Compound & Space group & System & Theory & Result \\
\hline
UOSe & #129 & neutral U monovacancy, 24-atom host supercell & PBEsol & M$_{tot}$ per cell 9.959 Bohr magnetons; largest on-site spin moment 1.255 Bohr magnetons \\
Sn2NiF6 & - & Cr substituting for Ni in a sheet, 1 in 4 & r2SCAN & M$_{tot}$ per cell 8 Bohr magnetons; largest on-site spin moment 2.558 Bohr magnetons \\
Rb$_3$FeO$_3$ & #12 & Co substituting for Fe, site fraction 1/6 & PBEsol & M$_{tot}$ per cell 1 Bohr magnetons; largest on-site spin moment 3.460 Bohr magnetons \\
Na$_2$HSI & #11 & Cl substituting for S, site fraction 1/8 & PBEsol & M$_{tot}$ per cell 1 Bohr magnetons \\